Compound	Space group	Case	Functional	Remark	Result
Cu2Ag2O3	No. 70	As incorporated on the O sublattice (next to 4 Cu), 1 out of 12	r2SCAN	doubtful	substitutional energy 2.37 eV
hexagonal perovskite barium nickel trioxide	-	-	PBEsol	-	computed widest gap in the density of states around EF 1.010 eV; computed energy gap between occupied and unoccupied states 1.010 eV
Al4Fe5W	No. 123	-	PBEsol	-	C13 164.8 GPa; C33 313.2 GPa; C44 136.1 GPa; largest atomic spin magnetic moment 0.779 μ_B; Poisson's ratio (Voigt–Reuss–Hill average) 0.282; longitudinal wave velocity of the polycrystalline aggregate 6.523 km s⁻¹
Ta4SrO11	No. 182	Zr incorporated on the Ta sublattice (site 2 of 2), 1 out of 8	HSE06	-	a-axis lattice constant 6.338 Å; lattice parameter c 12.33 Å; mean dopant–neighbour distance over the 6 closest atoms 2.089 Å; change in cell volume per atom 2.264 %
La3Cu3Bi4	I-43d	Se substituting for Bi, 1 in 16	r2SCAN	-	a-axis lattice constant 10.06 Å; mean dopant–neighbour distance over the 3 closest atoms 2.748 Å; change in cell volume per atom -0.757 %
InAuCa (100)	No. 62	film 3.6 angstroms in thickness	HSE12	-	E_vac − EF 2.87 eV
GaNi4Pt4 (100)	No. 139	film 7.8 angstroms in thickness	PBEsol	-	surface energy γ 2.52 J/m^2
CoRh2W	No. 40	neutral Co antisite on the W site, periodic cell with 32 atoms	r2SCAN	doubtful	net magnetic moment of the simulation cell (spin only) 14.34 μ_B
SrNiF4	Cmc21	-	r2SCAN	not the ground state	net magnetization 0.33 μ_B/atom
Co2YLa (010)	No. 38	film 4.0 angstroms in thickness	PBEsol+SOC	doubtful	density of states within about 0.2 eV of the Fermi energy 1.176 states/eV per atom
pyrochlore lutetium stannate	-	Ti incorporated on the Lu sublattice, 1 out of 8	r2SCAN	-	substitutional energy 3.23 eV
PdCoLaP2	No. 67	Fe incorporated on the Pd sublattice, 1 out of 6	r2SCAN	-	density of states within about 0.4 eV of the Fermi energy 0.418 states/eV per atom; spin polarisation in the vicinity of the Fermi level -6.32 %; net magnetic moment of the simulation cell (spin only) 2.93 μ_B; largest atomic spin magnetic moment 2.799 μ_B
ordered Sc0.5Ga0.25Al0.25N	No. 10	Pb incorporated on the Al sublattice, 1 out of 4	LDA	-	computed widest gap in the density of states around EF 1.266 eV; computed energy gap between occupied and unoccupied states 0.000 eV
aluminium oxide	No. 6	neutral O vacancy defect (site 3 of 9), supercell of 30 atoms, under aluminum-rich conditions	r2SCAN	-	defect formation energy 1.54 eV
NiTiHf2	No. 123	Zr incorporated on the Hf sublattice, 1 out of 16	r2SCAN	-	a-axis lattice constant 3.223 Å; lattice parameter c 6.835 Å; mean dopant–neighbour distance over the 13 closest atoms 2.987 Å; change in cell volume per atom 0.741 %
AlTi3C	No. 166	In incorporated on the Al sublattice, 1 out of 7	r2SCAN+SOC	doubtful: it includes the strain energy of another functional's geometry	substitutional energy 0.05 eV